We ran hybrid DFT (HSE06) on GaPt$_6$Hf [P4/mmm] and found that its calculated band gap is 0.00 eV.
We ran DFT-LDA on PbCsBr$_3$ [R$\bar{3}$c] ((0001) plane strained biaxially by +1.5%) and found that its calculated band gap is 1.47 eV.
We ran HSE12 on BaSrSi [P4$_2$/mmc] and found that its calculated band gap is 0.39 eV.
We ran hybrid DFT (HSE06) on BiIn$_2$Au$_2$Sb [P$\bar{4}$m2] (under biaxial strain of +3% in the (001) plane, other dimensions fixed) and found that its calculated band gap is 0.00 eV.
When ordered PbSnSe$_{0.5}$Te$_{1.5}$ [R3m] ((0001) plane strained biaxially by +0.5%) is calculated with DFT (PBEsol), the calculated band gap is 0.15 eV.
When Al$_2$SSe$_2$ [Cm] (in the Ga$_2$SSe$_2$ lattice) is calculated with DFT (PBEsol), the calculated band gap is 1.19 eV.
We ran HISS on Ni$_2$Co$_2$RhNb [Imm2] and found that its calculated band gap is 0.00 eV.
We ran HISS on CdCN2 [R-3m] and found that its calculated band gap is 4.26 eV.
We ran hybrid DFT (HSE06) on HfPtAuCu [I-4m2] and found that its calculated band gap is 0.00 eV.
When Re$_2$PbO$_6$ [P$\bar{3}$1m] is calculated with hybrid DFT (HSE06) (remark: doubtful), the calculated band gap is 0.23 eV.
We ran B3LYP on Ag2ZnSiSTe3 [Cm] (on the lattice of Ag2CdSiSTe3) and found that its calculated band gap is 1.01 eV.
When Al$_5$CuRh$_4$ [P4/mmm] is calculated with revTPSS, the calculated band gap is 0.00 eV.